An interstitial platinum atom in alpha-Al2O3 (charge -1, spin 1/2, about C1 symmetry, nucleus: O with 3 Al at 1.81 to 1.94 Å and 1 Pt at 2.23 Å, 2.23 Å from the atom with the most spin) was studied in DD-PBE0 on HSE06 geometries (remark: this charge is never the stable one), where its isotropic ¹⁷O hyperfine coupling a equals -108 MHz, its axial ¹⁷O hyperfine coupling b (A∥ = a + 2b) equals -24.5 MHz, its quadrupole coupling eQVzz/h of ¹⁷O equals 2.19 MHz and its net spin on the atom (in its Voronoi cell) equals 0.142 electrons.
Within r²SCAN on HSE06 geometries, a pair made of an interstitial nitrogen atom and zirconium substituting for hafnium in monoclinic HfO2 (charge 0, spin 1/2, about C1 symmetry, nucleus: O with 1 Zr at 2.05 Å and 2 Hf at 2.06 to 2.10 Å, 3.67 Å from the atom with the most spin) (remark: this charge is never the stable one; in a test radical the isotropic part was over 25% off the all-electron value) is found to have an isotropic ¹⁷O hyperfine coupling a of -3.01 MHz and an axial ¹⁷O hyperfine coupling b (A∥ = a + 2b) of -1.78 MHz.
Within r²SCAN on HSE06 geometries, a pair made of zirconium substituting for silicon and carbon substituting for silicon in alpha-quartz SiO2 (charge -1, spin 1/2, about C1 symmetry, nucleus: O with 1 C at 1.38 Å and 1 Si at 1.63 Å, 1.38 Å from the atom with the most spin) (remark: a lower, rearranged state exists; in a test radical the isotropic part was over 25% off the all-electron value) is found to have an isotropic ¹⁷O hyperfine coupling a of -24.8 MHz and an axial ¹⁷O hyperfine coupling b (A∥ = a + 2b) of -17.7 MHz.
Within DD-PBE0 on HSE06 geometries, a pair made of yttrium substituting for zirconium and tantalum substituting for zirconium in monoclinic ZrO2 (P21/c, #14) (charge +1, spin 1/2, about C1 symmetry, nucleus: O with 3 Zr at 2.07 to 2.18 Å, 2.68 Å from the atom with the most spin) is found to have an isotropic ¹⁷O hyperfine coupling a of -9.70 MHz, an axial ¹⁷O hyperfine coupling b (A∥ = a + 2b) of -11.7 MHz, a quadrupole coupling eQVzz/h of ¹⁷O of 1.00 MHz and a net spin on the atom (in its Voronoi cell) of 0.069 electrons.